Simulation summary

formula; space group; system; theory; remark; result
trigonal SrY₂S₃; P3̄m1, No. 164; P3m1 order with 33% unlike pairs; hybrid DFT (HSE06); doubtful: it includes the strain energy of another functional's geometry; enthalpy of formation -2.2 eV per atom
orthorhombic V₄CoNi₃Si₄; Pmm2, No. 25; at 8 GPa; DFT (LDA); -; density of states within about 0.4 eV of the Fermi energy 0.633 states/eV per atom